DFT results

Formula & Symmetry & System & Functional & Remark & Energy of formation [eV] \\
\hline
MoVS₃Se & P3m1, trigonal & neutral missing sulfur atom (Va_S) (site 3 of 6), 36 atoms per supercell, pure elements as reference & r2SCAN+rVV10 & doubtful: it includes the strain energy of another functional's geometry & 2.01 \\
HfZr₂TiSi₈ & Amm2, orthorhombic & neutral missing zirconium atom (v_Zr), 36 atoms per supercell, pure elements as reference & HSE06 & doubtful: it includes the strain energy of another functional's geometry & 3.97 \\
MgGa₅ & C2/m, monoclinic & neutral boron interstitial (Bᵢ), 36-atom supercell, Mg-rich conditions & PBEsol & - & 1.40 \\
In₄GaBAs₆ & P1, triclinic & neutral missing indium atom (v_In) (site 2 of 4), 36 atoms per supercell, pure elements as reference & PBEsol & - & 2.45 \\
MgSc₂In & Cmcm, orthorhombic & neutral antisite scandium on the indium sublattice (Sc_In), 32 atoms per supercell, pure elements as reference & PBEsol & - & 2.02 \\
La₂FeIr₄Ge₃ & P4̄m2, tetragonal & neutral antisite germanium on the iridium sublattice (Ge_Ir) (site 2 of 3), 30 atoms per supercell, pure elements as reference & PBEsol & not the ground state & 1.41 \\
Nb₄VN₅ & P6̄m2, hexagonal & neutral hydrogen interstitial (Hᵢ), 40 atoms per supercell, pure elements as reference & r²SCAN & - & 0.77 \\
Ti₃MoC₄ & R3̄m, rhombohedral & neutral missing carbon atom (v_C) (next to 6 Ti), 32 atoms per supercell, pure elements as reference & r2SCAN+SOC & - & 1.20 \\